InGaZnO4 (space group P2/m), Fe on Ga's site, Ga and Zn ordered in rows, charge +1, spin 2, about Cs symmetry, nucleus: In with 6 O at 2.13 to 2.33 Å, 3.66 Å from the atom with the most spin, mean of 2 alike by HSE06 hybrid DFT (remark: the isotropic part lacks core polarization) → isotropic ¹¹⁵In hyperfine coupling a 5.21 MHz, axial ¹¹⁵In hyperfine coupling b (A∥ = a + 2b) 0.73 MHz
cubic indium(III) oxide, H_i-Zn_In pair, charge +1, spin 1/2, on the In site with 6 O at a mean 2.19 Å, about C1 symmetry, nucleus: In with 6 O at 2.13 to 2.29 Å, 4.79 Å from the atom with the most spin by HSE06 hybrid DFT (remark: the isotropic part lacks core polarization) → isotropic ¹¹⁵In hyperfine coupling a -45.5 MHz, axial ¹¹⁵In hyperfine coupling b (A∥ = a + 2b) 1.46 MHz